Simulation summary

According to HSE06, a (100)-oriented surface of orthorhombic MgRb<sub>2</sub>ClBr<sub>3</sub> (Immm) (thickness t = 12.5 Å) has an ionization potential of 6.33 eV.